Computed values

crystal; case; theory; Hirshfeld charge on the Ir in the product [e]
Ir(acac)(cod) + SiH2Cl2 → IrH(SiHCl2)(acac)(cod) (oxidative addition, gas phase); acac: acetylacetonate, cod: 1,5-cyclooctadiene; ωB97X-D3(BJ); 0.17